Computed values

MgCdCuO3 (#156) by PW91 => density of states within about 0.4 eV of the Fermi level 0.457 states/eV per atom, largest spin moment on one atom 0.001 μB
HfWTe4 (P2/m) by PET-OMat-S (machine-learned potential) (remark: doubtful: it includes the strain energy of another functional's geometry) => energy of formation -0.31 eV per atom
CdMnPI (#8), +2% biaxial strain in the (001) plane, other dimensions held by DFT (PBEsol) => density of states within about 0.4 eV of the Fermi level 0.401 states/eV per atom, largest spin moment on one atom 3.273 μB, energy relative to the unstrained cell 2.836 meV/atom, mean in-plane stress, positive in tension 0.904 GPa
HfSn3O8 (#65) by optB88-vdW => calculated band gap 1.96 eV
CaFe2S4 (#141), at 9 GPa by PET-OMat-S (machine-learned potential) => volume 15.7 Å³ per atom
SrCaTi2O6 (I-42m), +0.5% uniaxial strain along [110] by DFT (PBE) => energy relative to the unstrained cell 0.055 meV/atom, uniaxial stress, positive in tension 1.039 GPa
ZrTi9Ge6 (Amm2), at 6 GPa by DFT (PBEsol) => density of states within about 0.4 eV of the Fermi level 0.681 states/eV per atom
GaScN2 (#156) by r2SCAN meta-GGA (remark: without LO-TO splitting) => top optical phonon 634 cm⁻¹
SrMgZnN2 (#13) by DFT (PBEsol) => mean electron mass 0.14 electron masses
Cd4SSe3 (#156) by Stillinger-Weber (force field) (remark: without LO-TO splitting) => top optical phonon 359 cm⁻¹
ScLuAl2O6 (#51) by DFT (PBE) => hole mass (harmonic mean over directions) 1.171 m_e
rock-salt ScS, +1.5% biaxial strain in the (111) plane by DFT (PBEsol) => density of states within about 0.2 eV of the Fermi level 0.510 states/eV per atom, mean Fermi velocity 7.385 10⁵ m/s, energy relative to the unstrained cell 3.177 meV/atom, mean in-plane stress, positive in tension 2.163 GPa